Calculated properties

[HSE] BaMn(SeO4)2 (space group R-3): largest sphere-integrated Mn moment magnitude = 4.31 Bohr magnetons